| crystal | symmetry | theory | shear modulus of elasticity [GPa] | tensile modulus [GPa] |
|---|---|---|---|---|
| hexagonal HfMg₂B₆ | P6/mmm | r²SCAN+rVV10 | 145 | 342 |
| Rb4Mn3ZrO2F10 | P4/mmm | r²SCAN+rVV10 | 45 | 116 |